Computed values

An O atom (bonded to 2 In and 2 Zn; 2.55 Å from the defect) at an O vacancy holding one H (charge +1; as H on metal; the missing O was bonded to 2 In and 1 Ga; nearest metals Ga at 1.7 Å, In at 2.0 Å, In at 2.4 Å, Ga at 3.3 Å and Zn at 3.8 Å) in low-density a-InGaZnO$_{4}$ model with ρ = 4.75 g·cm⁻³ was studied in LAK on r2SCAN geometries (remark: such values missed their lab check; a learned potential made the glass), where its ¹⁷O NMR quadrupolar coupling parameter C_Q equals 3.34 MHz.
Within CCSD(T)//PBE0-D3(BJ), the gas-phase reaction S(NEt2)2 → S(NEt2) + NEt2 (remark: not checked against measurements) is found to have a BDE_298 of 196.1 kJ/mol.
Within rev-vdW-DF2, substitutional Mn–Se vacancy complex, with Mn at the W site, in freestanding monolayer 2H-WSe$_{2}$ (remark: its spin or shape changed in this method; such values missed their lab check) is found to have a (+/0) CTL above the VBM of -0.37 eV, a donor ionization energy (+/0) of 1.97 eV, an ε(+1/0) vs. vacuum of -5.68 eV, an acceptor ionization energy (0/−) of 1.26 eV, a (0/−) CTL below the CBM of 0.34 eV and an ε(0/-1) vs. vacuum of -4.06 eV.
Within optB88-vdW//rev-vdW-DF2, the reaction Ir(Cp)* + H* → Ir* + CpH* on Ir(211) (remark: this method puts whole depositions too far uphill) is found to have a reaction energy at infinite separation of the adsorbed species of 0.20 eV.
the Ruddlesden-Popper phase Ba$_{3}$Hf$_{2}$O$_{7}$ ((001) film, +2% epitaxial strain, I4/mmm structure) was studied in HSE06 on r2SCAN+rVV10 geometries (remark: not checked against measurements; functionals give different space groups), where its calculated band gap E$_{g}$ equals 5.00 eV.
Within LC-ωPBE-D3(BJ)/SMD//B3LYP-D4, the aqueous SiH(GeH$_{3}$)F-GeH$_{3}$ + F⁻ reaction (Si–Ge cleavage, SiGe cluster model) (microsolvated by 3 extra waters, 1 mol/L etchant, associative route) (remark: this method missed its lab check) is found to have a G$_{rel}$ of the reactant complex (RC) at 25 °C, with the infinitely separated reactants set to zero of 34.0 kJ/mol, a G$_{rel}$ of the 1st intermediate (adduct, T = 25 °C, referenced to separated reactants) of 9.9 kJ/mol, a Gibbs free energy of TS2 (Si–Ge bond cleavage) relative to the separated reactants at 25 °C of 64.4 kJ/mol, a free energy of intermediate 2, with the bond cleaved and a new group on the centre, relative to the isolated reactants at 25 °C of 59.5 kJ/mol, a Gibbs energy at 25 °C of the third reaction intermediate (bond broken, new group bonded to the center) minus that of the separated reactants of 60.7 kJ/mol and a relative Gibbs energy of TS4 (hydrogen transfer, 25 °C, separated reactants taken as zero) of 55.1 kJ/mol.
Within LAK on r2SCAN geometries, a Ga atom (bonded to 4 O; 2.73 Å from the defect) at an O vacancy holding one H (charge +1; as H on metal; the missing O was bonded to 1 In and 2 Ga; nearest metals Ga at 1.8 Å, In at 2.0 Å, Ga at 2.7 Å, Zn at 3.2 Å and In at 3.3 Å) in amorphous In-Ga-Zn oxide (In:Ga:Zn = 2:1:1) (remark: such values missed their lab check; a learned potential made the glass) is found to have a ⁷¹Ga quadrupolar coupling constant C_Q of -21.9 MHz.
Ta adatom on Al-terminated Al$_{3}$Ta(110) was studied in rev-vdW-DF2, where its shortest Ta-Ta bond length at the adsorbate/surface interface equals 2.50 Å and its nearest surface Al distance from adsorbate Ta equals 2.74 Å.
one Co atom on a defect-free, freestanding hexagonal SiO$_{2}$ bilayer was studied in RPBE on r2SCAN+rVV10 geometries (remark: not checked against measurements; this method shows no barrier at that structure), where its barrier to cross the sheet from its most stable binding site equals -0.01 eV.
hydroxyl-covered MgO(111) with a starting bridging OH coverage of 13.1 nm⁻², after HF adsorption to 6.6 nm⁻² (0.92 nm² supercell) was studied in RPBE//r2SCAN+rVV10 (remark: a rebuilt layer, which a real surface needn't reach), where its shift of the vacuum level from the unmodified surface, relative to the potential deep in the slab equals 2.01 eV.
a two-atom system of uncharged Mg and Ir in free space (most stable electronic state found within the spin-unrestricted approach) was studied in scalar-relativistic MP2 (remark: unlike r2SCAN's), where its net unpaired electron count at an internuclear distance of 2 Å equals 3.
Within HSE, Y$_{3}$Zn$_{11}$ (Immm, #71) (r2SCAN-relaxed structure, a < b < c) is found to have an average Fermi velocity of 6.53 ×10⁵ m/s.
Within r2SCAN+rVV10 with HSE06 band edges, Ge on P's site in In4AsP3 (P-43m) (an ordered alloy, in the growth that favours it most, with chemical potentials relative to the elements of 0 eV for Ge and -0.7 eV for P) (remark: not converged with the cell's size; not checked against measurements) is found to have a formation energy in the 0 charge state with the Fermi level at the valence band maximum of 1.13 eV.
an O vacancy in amorphous Ga-Zn oxide (Ga:Zn = 2:1) (168-atom sample no. 2, Fermi level at the conduction band minimum, against ½O2) was studied in r²SCAN (remark: a learned potential made the glass; not checked against measurements), where its formation energy of the most stable site plus percolation barrier for migration, charge +2 equals 4.59 eV.
Within ωB97M-V/SMD//B3LYP-D4, the fourth transition state in the aqueous cleavage of the Si-O bond of Si(CH2SiH3)(OH)2-OSiH3 (a cluster model of a low-k film or a silane's monolayer) by HF with H3O⁺ (3 further explicit waters, etchant at 1 mol/L, its parts already together, associative path; at this point: H transfer) is found to have a Wiberg index of the scissile Si–O bond to the leaving group of 0.34, a charge of the central Si in Knizia's intrinsic atomic orbital scheme of 1.84 e and an IAO charge q(O) of the leaving atom of -0.85 e.
Within transition-state theory on HSE06-D3(BJ)//r2SCAN+rVV10, the reaction O-H* + Si(OH)(OtBu)3 → O-Si(OH)(OtBu)2* + tBuOH (Si(OH)(OtBu)3 = tris(tert-butoxy)(hydroxy)silane) on methylated a-SiO$_{2}$ (SiOCH model) with 2.8 Si-CH$_{3}$ and 1.4 OH per nm² (10 Pa gas pressure, 1.45 nm² cell) (remark: r2SCAN+rVV10 missed its lab check on sticking probabilities; one patch of a glass that a learned potential made; the slab may have a lower form) is found to have a log10 of the net turnover frequency in s⁻¹ at 150 °C, neglecting competing reactions of -5.4, a log10 of the net turnover frequency in s⁻¹ at 250 °C, neglecting competing reactions of -5.2, a log10 of the net turnover frequency in s⁻¹ at 350 °C, neglecting competing reactions of -5.0 and a log10 of the net turnover frequency in s⁻¹ at 450 °C, neglecting competing reactions of -4.9.
A freestanding (100) thin film (t = 0.21 nm) of TiN (Fm$\bar{3}$m, #225) (1-atom-thick layer) was studied in PBEsol on rescaled r2SCAN geometries (remark: this method missed its lab check on elements' work functions), where its work function equals 3.78 eV.
Within rev-vdW-DF2, solid W(dmamp)2(NtBu)2 (molecular crystal, space group P-1, 2 formula units per primitive cell) is found to have a ρ$_{calc}$ of 1.479 g/cc and a lowest non-acoustic phonon frequency at the Gamma point of 27 cm^-1.
Within unimolecular rate theory on CCSD(T)//PBE0-D3(BJ), gaseous Sc(MeCp)3 (10 Pa in 100 Pa of N2) (remark: the same calculation in ωB97M-V missed its lab check on main-group rates; faster routes may be missing) is found to have a common logarithm of the upper bound to the total one-step unimolecular thermal decomposition rate in s⁻¹ at 100 °C of -12.6, a common logarithm of the upper bound to the total one-step unimolecular thermal decomposition rate in s⁻¹ at 200 °C of -7.2, a common logarithm of the upper bound to the total one-step unimolecular thermal decomposition rate in s⁻¹ at 300 °C of -3.7, a common logarithm of the upper bound to the total one-step unimolecular thermal decomposition rate in s⁻¹ at 400 °C of -1.3 and a lower bound on the temperature at which the total one-step unimolecular decomposition rate reaches 0.01 s⁻¹ of 365 °C.
Within optB88-vdW//r2SCAN+rVV10, HfCl4 adsorbed on Ru(0001)-(2×2)-O (0.25 ML, hcp sites) (surface cell area 1.01 nm²) (remark: not checked against measurements) is found to have a non-dissociative adsorption energy (negative if bound) of -2.34 eV.
Within transition-state theory on optB88-vdW//r2SCAN+rVV10, the reaction O-H* + Hf(OtBu)4 → O-Hf(OtBu)3* + tBuOH (Hf(OtBu)4 = tetrakis(tert-butoxo)hafnium) at a full inhibitor layer of (dimethylamino)trimethylsilane (bound by SiMe3(NMe2) + H* → SiC3H9* + C2H7N; 2.5 per nm²), less one molecule per cell, on amorphous HfO2 with 6.7 OH per nm² (1.19 nm² cell, gas at 10 Pa) (remark: not checked against measurements; one patch of a glass that a learned potential made; with estimated vibrations) is found to have a log10 of the reverse rate constant in s⁻¹ at 250 °C of 11.8 and a log10 of the reaction probability at 250 °C of -9.8.
Within rev-vdW-DF2//r2SCAN+rVV10, the reaction SiH4(g) + Cl* → SiH3* + HCl(g) (exchange with a surface group; the two bonds swap partners) at a surface Ge atom next to Si on Cl-covered Si(001)-2×1 (2.36 nm² cell) (remark: not checked against measurements; includes a rearrangement after desorption; other bonds change too) is found to have a product desorption energy of -0.15 eV.
A free-standing wire, 1.03 nm across and running along [110], of Ag (Fm$\bar{3}$m, #225) (periodic cell containing 14 atoms) was studied in r²SCAN, where its average change in bond distances from the unrelaxed bulk cut to the optimized geometry equals -1.2 % and its greatest width of the nanowire between atomic centres equals 8.5 Å.
Br_S in free-standing monolayer 2H-WS$_{2}$ was studied in rev-vdW-DF2 (remark: such values missed their lab check), where its (+/0) CTL above the VBM equals 1.18 eV, its donor ionization energy (+/0) equals 0.68 eV, its ε(+1/0) vs. vacuum equals -4.75 eV, its acceptor ionization energy (0/−) equals 1.88 eV, its (0/−) CTL below the CBM equals -0.01 eV and its ε(0/-1) vs. vacuum equals -4.05 eV.